| formula | symmetry | theory | result |
|---|---|---|---|
| PbGe3S4 | Pm | r2SCAN+rVV10 shifted to the HSE06 gap | static index of refraction (electronic only) 3.33; optical dielectric constant 11.1; refractive index at 589 nm 4.03; long-wavelength birefringence 0.109; Δn(589 nm) 0.415; photon energy at which the direct absorption coefficient reaches 1 μm⁻¹ 1.82 eV |
| Ag$_{5}$ZnAl | Cmcm | DFT (r2SCAN) | worst-axis resistivity scaling figure of merit ρ$_{0}$ × λ 14.5 ×10⁻¹⁶ Ω m² |
| potassium hexanitroruthenate(II) | R$\bar{3}$ | DFT (r2SCAN) | electron mass m* in the basal (ab) plane 14 m_e; electron effective mass along the c axis 7.5 m_e |
| ZrTa$_{2}$Ir$_{9}$ | P4/mmm | DFT (r2SCAN) | mean net atomic charge of Zr from Bader analysis 1.86 e; mean net atomic charge of Ta from Bader analysis 1.80 e; mean net atomic charge of Ir from Bader analysis -0.61 e |
| CoNiPt | P2$_{1}$/m | DFT (r2SCAN) | E$_{f}$ -0.03 eV per atom |
| PdPt$_{2}$Ga$_{2}$ | R$\bar{3}$m | DFT (r2SCAN) | 4d orbital population per Pd atom (occupied states) 9.3; centre of gravity of the occupied Pd 4d states with respect to the Fermi energy -3.43 eV; 5d orbital population per Pt atom (occupied states) 9.0; centre of gravity of the occupied Pt 5d states with respect to the Fermi energy -3.52 eV; 4s orbital population per Ga atom (occupied states) 1.1; centre of gravity of the occupied Ga 4s states with respect to the Fermi energy -7.51 eV |
| AgMg$_{2}$GeSe$_{4}$ | I$\bar{4}$2m | r2SCAN+rVV10 | on-site magnetic moment m_Ge 0.12 μB; on-site magnetic moment m_Se 0.08 μB |
| CeZn$_{2}$Al$_{2}$ | I4/mmm | DFT (r2SCAN) | smallest zinc–zinc separation d$_{min}$ 2.45 Å; d$_{NN}$(Zn–Al) 2.58 Å; d$_{NN}$(Ce–Zn) 3.21 Å |
| TaTe2 | P63/mmc | hybrid DFT (HSE06) | highest Ta on-site moment magnitude within atom-centered spheres 0.47 μB |
| Pd(BF$_{4}$)F | C2/c | r2SCAN+rVV10 | second-order elastic constant C$_{11}$ 36.0 GPa; second-order elastic constant C$_{12}$ 7.8 GPa; second-order elastic constant C$_{13}$ 24.2 GPa; second-order elastic constant C$_{22}$ 35.2 GPa; second-order elastic constant C$_{23}$ 15.0 GPa; second-order elastic constant C$_{33}$ 69.3 GPa |
| SbOF$_{3}$ | P$\bar{1}$ | r2SCAN+rVV10 | second-order elastic constant C$_{11}$ 24.8 GPa; second-order elastic constant C$_{12}$ 15.8 GPa; second-order elastic constant C$_{13}$ 17.6 GPa; second-order elastic constant C$_{22}$ 74.1 GPa; second-order elastic constant C$_{23}$ 32.8 GPa; second-order elastic constant C$_{33}$ 69.4 GPa |
| NiAmAtO6 | P312 | r2SCAN+U | on-site magnetic moment m_Ni 1.61 μB; on-site magnetic moment m_Am 4.36 μB; on-site magnetic moment m_O -0.10 μB |
| SrPd(SO4)2 | R-3 | DFT (r2SCAN) | magnetic moment per atom 0.00 μ_B/atom |
| CsTiPS$_{5}$ | P$\bar{1}$ | r2SCAN+SOC | valence-band spin splitting 0.00 meV; VB spin-splitting coefficient α 0.00 eV Å; conduction band spin-splitting energy 0.00 meV; k-linear conduction-band spin-splitting coefficient 0.00 eV Å |
| Ir$_{3}$Zn$_{2}$Ga$_{2}$ | R$\bar{3}$m | DFT (r2SCAN) | E$_{f}$ -0.30 eV per atom |
| PtBi2Te | R-3m | r2SCAN+rVV10 | V/N 27.3 Å^3/atom |
| YMg5Au2 | Immm | DFT (r2SCAN) | lightness in the CIE L*a*b* color space 87; redness (a*) 0.00; CIELAB b* 2; C* (CIELAB color) 2 |
| BaCa2LaAu4 | R-3m | DFT (r2SCAN) | optical absorption per unit volume of a small spherical particle in water between 400 and 700 nm 34 μm²/μm³; optical absorption per unit volume of a small spherical particle in water between 700 and 1350 nm 6.9 μm²/μm³ |
| Ba$_{2}$CuGe$_{2}$O$_{7}$ | P$\bar{4}$2$_{1}$m | r2SCAN shifted to the HSE06 gap | static index of refraction (electronic only) 1.71; optical dielectric constant 2.93; refractive index at 589 nm 1.74; long-wavelength birefringence 0.020; Δn(589 nm) 0.028; Abbe's number 41 |
| MgInPuCl$_{6}$ | P$\bar{3}$1c | r2SCAN+rVV10 | on-site magnetic moment m_Pu 4.71 μB |
| Mn$_{2}$CrSi | Fm$\bar{3}$m | DFT (r2SCAN) | interband imaginary permittivity ε″ at 3 eV 18; interband imaginary permittivity ε″ at 5 eV 12 |
| Ba$_{4}$GeSb | C2/c | DFT (r2SCAN) | V$_{zz}$(Ge) 7.77 ×10²¹ V/m²; η$_{Q}$(Ge) 0.25; absolute value of eQV_zz/h at the germanium nucleus 36.8 MHz; highest nuclear quadrupole resonance frequency of germanium 6.11 MHz; V$_{zz}$(Sb) 6.17 ×10²¹ V/m²; η$_{Q}$(Sb) 0.58 |
| Fe3Sn4 | C2/m | DFT (r2SCAN) | normalized volume derivative of the magnetic moment, (V/M)(dM/dV) 0.92; incompressibility K 82.7 GPa |
| Sc$_{3}$Mg$_{4}$Al | Immm | DFT (r2SCAN) | real relative permittivity (n² − k²) at 633 nm -12; imaginary relative permittivity (2nk) at 633 nm 21 |